Calculated properties

Crystal & Symmetry & System & Theory & Remark & Enthalpy of formation [eV per atom] & observed \\
\hline
Rh2CoSe6 & C2/m & - & optPBE-vdW & doubtful: it includes the strain energy of another functional's geometry & -0.35 & - \\
Cs2RbBiF6 & Fm-3m & - & HSE06 & - & -2.69 & - \\
MgCd3Se2Te2 & P3m1 & - & HSE06 & - & -0.77 & - \\
Ag5Cu3 & P2/m & - & r²SCAN+rVV10 & - & 0.08 & - \\
Zn2SnHfO6 & R3 & - & LDA & doubtful: it includes the strain energy of another functional's geometry & -2.39 & - \\
AgHg5Cu & I4mm & - & MACE-MPA-0 (machine-learned potential) & - & 0.13 & - \\
NbMoCdC & P-3m1 & - & r2SCAN & - & -0.20 & - \\
MoO2 & Pa-3 & - & LDA & doubtful: it includes the strain energy of another functional's geometry & -2.00 & MoO2 (monoclinic, P21/c): formation enthalpy = -586 kJ/mol (298 K) \\
SrCa3MgIn3 & R3m & R3m chemical order, 25% hetero-pairs & HSE06 & doubtful: it includes the strain energy of another functional's geometry & -0.39 & - \\
TiIr2 & Fd-3m & - & HSE06 & - & -0.41 & - \\
Pb3Sn2HgTe6 & C2/m & - & HSE06 & - & -0.32 & - \\
Mn6S3SeTe2 & Cm & - & PET-OMat-S (machine-learned potential) & - & -0.32 & - \\
Li2CuIn & F-43m & - & MACE-MPA-0 (machine-learned potential) & - & -0.22 & - \\
KTlCdSiS4 & I222 & - & r2SCAN & - & -0.93 & - \\
SiH3BrClF & Pnma & - & r²SCAN+D3(BJ) & - & -0.63 & - \\
Ni4Sn3Sb & C2/c & - & PBEsol & - & -0.33 & - \\
HfZr2Ru4Ge2Si2 & Immm & - & LDA & doubtful: it includes the strain energy of another functional's geometry & -0.74 & - \\
Mn2GeIn & P4/mmm & - & LDA & - & 0.15 & - \\
W2Mo2SeTe7 & P3m1 & - & HSE06 & doubtful: it includes the strain energy of another functional's geometry & -0.26 & - \\
LiCu2F6 & P321 & - & SevenNet-0 (machine-learned potential) & - & -1.73 & - \\
Hf2Sn2S5Se3 & Pm & - & r²SCAN+D3(BJ) & - & -1.09 & - \\
Co5Pb & Cmmm & - & MACE-MPA-0 (machine-learned potential) & - & 0.29 & - \\
TaMo2PtSe8 & P2/m & - & LDA & doubtful: it includes the strain energy of another functional's geometry & -0.41 & - \\
Au2In2Bi & P-3m1 & - & LDA & doubtful: it includes the strain energy of another functional's geometry & -0.04 & - \\
Sr2ScPt4Ga3 & P-4m2 & - & mBEEF & doubtful: it includes the strain energy of another functional's geometry & -1.00 & - \\
Hf3Ti2S5Se5 & Cm & - & vdW-DF-cx & doubtful: it includes the strain energy of another functional's geometry & -1.54 & - \\
Zr3AlO & Cmcm & - & PBEsol & - & -1.37 & - \\
Pt2Cu3 & I4/mmm & - & SevenNet-0 (machine-learned potential) & - & -0.14 & - \\
Be2Cd3Se4Te & Imm2 & - & HSE06 & - & -0.68 & - \\
CdZn7S7Se & P3m1 & - & PET-MAD-S 1.6 (machine-learned potential) & - & -0.96 & - \\
MoIr3Pt2 & C2/m & - & HSE06 & - & -0.13 & - \\
InGa3Al2N6 & C222 & - & LDA & doubtful: it includes the strain energy of another functional's geometry & -0.91 & - \\